Calculated properties

With r2SCAN+rVV10 on rescaled rev-vdW-DF2 geometries, we obtain for Al/Ru-terminated RuAl(110) with H in a subsurface interstitial position (most stable subsurface site within 2.15 Å of the surface, 1.3 H per nm²) (remark: the same calculation in rev-vdW-DF2 missed its lab check on pure metals; the slab may have a lower magnetic state) a hydrogen absorption energy E_abs referenced to gas-phase 1/2 H2 (negative values are exothermic) of 0.30 eV and a relative energy vs. surface H of 1.10 eV.